First-principles data

| Formula | Space group | Theory | ZnHfN2–MgHfN2 mixing energy (I-42d endmembers as reference) [meV per atom] |
|---|---|---|---|
| MgZnHf2N4 | C2 | RPA@r²SCAN | -1.387 |